r²SCAN-D4//PBE0-D3(BJ) predicts that the gas-phase reaction [Al(SMe)3]2 → 2 Al(SMe)3 (remark: not checked against measurements) has a dissociation enthalpy (T = 298 K) of 170.3 kJ mol⁻¹.
r²SCAN-D4/SMD//B3LYP-D4 predicts that Si–O bond cleavage in the silicon oxynitride cluster model Si(NH2)2(OH)-OSiH3 by F⁻ in aqueous solution (3 added explicit waters, c(etchant) = 1 mol/L, along the associative path) (remark: this method missed its lab check) has an activation free energy at 25 °C (largest rise from the reactants or any earlier minimum) of 56.2 kJ mol⁻¹ and a log10 of the reaction rate per bond in 1/s from the Eyring equation at 25 °C with 1 M etchant of 2.9.
RPBE on rescaled rev-vdW-DF2 geometries gives Ti in place of one Si atom 3.1 Å below the Si-terminated PtSi(011) surface (axes b < a < c) (remark: the same calculation in rev-vdW-DF2 missed its lab check on pure metals) a formation energy of substitutional Ti on the Si site (referenced to the elemental solids) of -0.01 eV and a segregation energy E_seg with respect to the same type of site at a depth of 5.1 Å (negative if this site is favoured) of -0.27 eV.
r²SCAN+rVV10//rev-vdW-DF2 predicts that CN-precovered Rh(111) (2.0 CN per nm²) with adsorbed CH (in-plane cell area 1.01 nm²) (remark: the same calculation in rev-vdW-DF2 missed its lab check on clean surfaces; the slab's lower magnetic state isn't used) has a formation energy referenced to gas-phase CH4 and H2 of 0.64 eV and a change in adsorption energy relative to the clean surface (positive = weaker binding) of 0.04 eV.
ωB97X-D3(BJ) gives gaseous Bi(SH)2 (name: bis(sulfanyl)bismuth) a distance between the central Bi atom and a coordinating S atom of 2.482 Å and a θ_S-Bi-S of 95 °.
r²SCAN predicts that substitutional N at the O site in a-InGaZnO with In:Ga:Zn = 2:1:2 (O site originally coordinated by Zn (2.01 Å) and three In (2.08, 2.19 and 2.24 Å)) (remark: a learned potential made the glass; not checked against measurements, and a related check on crystals missed; a single hole may be bound too weakly; one site in one model) has an effective U parameter (correlation energy) of -0.31 eV.
optB88-vdW//rev-vdW-DF2 gives Si2H6* dissociation to SiH3SiH2* + H* over Cl-precovered (10.3 nm⁻²), Si-terminated C54-TiSi2(111) (in-plane cell area 1.36 nm²) (remark: the same calculation in rev-vdW-DF2 missed its lab check on clean surfaces' barriers; the surface itself rearranges; the layer rearranges into a lower form than its reference; an adsorbed state may be short-lived; it may split as it lands; the layer has a lower arrangement that the search missed; the barrier may be too high, as the path starts above the reactants' lowest state; counts from the reactant's rearranged layer; the top may be too high, as its layer is in a higher form than the reactant's; may include a further rebuilding of the surface) an energy barrier for the surface reaction from the adsorbed initial state of 1.65 eV.
transition-state theory on r²SCAN-D4//PBE0-D3(BJ) gives the gas-phase reaction BiH2Ph → BiH + C6H6 (remark: not checked against measurements; the products need a change of spin) a log10 of the high-pressure-limit unimolecular rate constant k∞ in s⁻¹ at 200 °C of 1.0, a log10 of the high-pressure-limit unimolecular rate constant k∞ in s⁻¹ at 300 °C of 3.1 and a log10 of the high-pressure-limit unimolecular rate constant k∞ in s⁻¹ at 400 °C of 4.6.
r²SCAN gives substitutional F on the O site in amorphous In-Zn-O (In:Zn = 1:3) (on a fourfold-coordinated O site with Zn neighbors at 1.92, 1.96, 1.99 and 2.02 Å in the defect-free host) (remark: a learned potential made the glass; not checked against measurements; one site in one model; includes a lasting rearrangement of the glass) a reaction energy for filling the oxygen vacancy with ½F2 (charge state 0 → +1, Fermi level at the CBM, negative if favorable) of -4.95 eV and a reaction energy for filling the oxygen vacancy with ½F2 (charge state +2 → +1, Fermi level at the CBM, negative if favorable) of -3.85 eV.
harmonic transition-state theory on optB88-vdW//rev-vdW-DF2 gives the elementary step *Si2H6 → 2 *SiH3 on Mo(110) in the presence of 2.9 preadsorbed (CH3)3CN species per nm² (in-plane cell area 1.75 nm²) (remark: the same calculation in rev-vdW-DF2 missed its lab check on clean surfaces' barriers; an adsorbed state may be short-lived; the path may rise further; only an estimate, as no saddle converged) a log10 of the reverse rate constant in s⁻¹ at 300 °C, per site at unit coverages of -18.7.
PBE0-D3(BJ)//ωB97X-D3(BJ) predicts that the gas-phase ion-pair formation e⁻ + SiMe(OH) → SiMe⁺ + OH⁻ + e⁻ (remark: not checked against measurements) has a reaction threshold energy from thermochemistry at 0 K of 10.57 eV.
ωB97M-V/SMD//B3LYP-D4 with no outer waters predicts that the aqueous [Sn(C2H3N3)(OH)(H2O)2]⁺ ion (distorted seesaw, singlet, ligand bound by 1 ring N, protonated at ring N; ligand, in any protonation state: 1,2,4-triazole) has an ε_HOMO of -9.411 eV, a lowest virtual orbital energy εL (possibly a diffuse state) of 0.724 eV, an implicit solvation energy of -284.6 kJ mol⁻¹ and a μ (center-of-mass origin) of 10.12 D.